DFT results

Boltzmann equation in PET-OMat, on a structure that the potential relaxed and DFT didn't gives NiPtO3 in R-3 (temperature: 300) (remark: without scattering by spins) an orientationally averaged κph at T = 300 K from the BTE with MLIP force constants of 20.54 W/m·K, a κph at 300 K along the most thermally conductive direction, from the BTE using a machine learning potential (MLP) of 23.74 W/m·K, a κL along the lowest-κ direction at 300 K (MLIP, BTE) of 14.16 W/m·K, a κL,max/κL,min at 300 K (MLIP, BTE) of 1.68, a κL,avg (300 K, isotopically pure, BTE, MLIP) of 20.79 W/m·K and a lattice thermal conductivity along the a axis at 300 K from the Boltzmann transport equation with a machine learning interatomic potential of 23.74 W/m·K.

Boltzmann equation in PET-MAD, on a structure that the potential relaxed and DFT didn't gives BaCu6O4 in Pban (temperature: 300) an orientationally averaged κph at T = 300 K from the BTE with MLIP force constants of 1.12 W/m·K, a κph at 300 K along the most thermally conductive direction, from the BTE using a machine learning potential (MLP) of 1.44 W/m·K, a κL along the lowest-κ direction at 300 K (MLIP, BTE) of 0.69 W/m·K, a κL,max/κL,min at 300 K (MLIP, BTE) of 2.08, a κL,avg (300 K, isotopically pure, BTE, MLIP) of 1.12 W/m·K and a MLIP-BTE average phonon linewidth normalized by frequency at 300 K of 3.83 %.

Boltzmann equation in PET-MAD, on a structure that the potential relaxed and DFT didn't gives KHf2Ni2BiSb2 in P3m1 (temperature: 300) an orientationally averaged κph at T = 300 K from the BTE with MLIP force constants of 3.43 W/m·K, a κph at 300 K along the most thermally conductive direction, from the BTE using a machine learning potential (MLP) of 4.74 W/m·K, a κL along the lowest-κ direction at 300 K (MLIP, BTE) of 0.81 W/m·K, a κL,max/κL,min at 300 K (MLIP, BTE) of 5.87, a κL,avg (300 K, isotopically pure, BTE, MLIP) of 3.46 W/m·K and a MLIP-BTE average phonon linewidth normalized by frequency at 300 K of 1.00 %.

Boltzmann equation in PET-MAD, on a structure that the potential relaxed and DFT didn't gives HfGeO4 in I41/amd (temperature: 300) an orientationally averaged κph at T = 300 K from the BTE with MLIP force constants of 13.88 W/m·K, a κph at 300 K along the most thermally conductive direction, from the BTE using a machine learning potential (MLP) of 16.42 W/m·K, a κL along the lowest-κ direction at 300 K (MLIP, BTE) of 12.61 W/m·K, a κL,max/κL,min at 300 K (MLIP, BTE) of 1.30, a κL,avg (300 K, isotopically pure, BTE, MLIP) of 14.00 W/m·K and a MLIP-BTE average phonon linewidth normalized by frequency at 300 K of 1.28 %.

Boltzmann equation in PET-MAD, on a structure that the potential relaxed and DFT didn't gives K4Sr12Sn7Bi12 in P-43n (temperature: 300) an orientationally averaged κph at T = 300 K from the BTE with MLIP force constants of 0.23 W/m·K, a κph at 300 K along the most thermally conductive direction, from the BTE using a machine learning potential (MLP) of 0.23 W/m·K, a κL along the lowest-κ direction at 300 K (MLIP, BTE) of 0.23 W/m·K, a κL,max/κL,min at 300 K (MLIP, BTE) of 1.00, a κL,avg (300 K, isotopically pure, BTE, MLIP) of 0.23 W/m·K and a MLIP-BTE average phonon linewidth normalized by frequency at 300 K of 5.76 %.

Boltzmann equation in PET-MAD, on a structure that the potential relaxed and DFT didn't predicts that KCuTe4 in P2_12_12_1 (temperature: 300) has an orientationally averaged κph at T = 300 K from the BTE with MLIP force constants of 0.36 W/m·K, a κph at 300 K along the most thermally conductive direction, from the BTE using a machine learning potential (MLP) of 0.60 W/m·K, a κL along the lowest-κ direction at 300 K (MLIP, BTE) of 0.22 W/m·K, a κL,max/κL,min at 300 K (MLIP, BTE) of 2.78, a κL,avg (300 K, isotopically pure, BTE, MLIP) of 0.36 W/m·K and a MLIP-BTE average phonon linewidth normalized by frequency at 300 K of 5.47 %.

Boltzmann equation in PET-MAD, on a structure that the potential relaxed and DFT didn't gives KCaBr3 in Pnma (temperature: 300) an orientationally averaged κph at T = 300 K from the BTE with MLIP force constants of 0.64 W/m·K, a κph at 300 K along the most thermally conductive direction, from the BTE using a machine learning potential (MLP) of 0.70 W/m·K, a κL along the lowest-κ direction at 300 K (MLIP, BTE) of 0.56 W/m·K, a κL,max/κL,min at 300 K (MLIP, BTE) of 1.24, a κL,avg (300 K, isotopically pure, BTE, MLIP) of 0.64 W/m·K and a MLIP-BTE average phonon linewidth normalized by frequency at 300 K of 7.20 %.

Boltzmann equation in PET-MAD, on a structure that the potential relaxed and DFT didn't predicts that LiAlSiTe4 in Pm (temperature: 300) has an orientationally averaged κph at T = 300 K from the BTE with MLIP force constants of 6.34 W/m·K, a κph at 300 K along the most thermally conductive direction, from the BTE using a machine learning potential (MLP) of 10.49 W/m·K, a κL along the lowest-κ direction at 300 K (MLIP, BTE) of 1.65 W/m·K, a κL,max/κL,min at 300 K (MLIP, BTE) of 6.38, a κL,avg (300 K, isotopically pure, BTE, MLIP) of 6.65 W/m·K and a MLIP-BTE average phonon linewidth normalized by frequency at 300 K of 0.90 %.